Q: What does MEAM (force field) give for NiPt [R-3m, #166] (-1% equibiaxial strain in (11-20))?
A: The strain-induced change in total energy is 2.794 meV per atom and the ⟨σ∥⟩ (tension positive) is -3.404 GPa.